First-principles data

Formula, System, Functional, Mean travel of the anions relative to the cations [Å], Effective charge of an anion over its travel [e]
Nd-doped polar orthorhombic ZrO2 (Pca2₁) with Nd on 6.25% of cation sites and charge-compensating vacancies on 1.56% of O sites, "(001) film at -2% biaxial strain, one quasi-random Zr30Nd2O63 cell, uniform polarization reversal through the tetragonal structure", r2SCAN+rVV10, 0.530, -2.05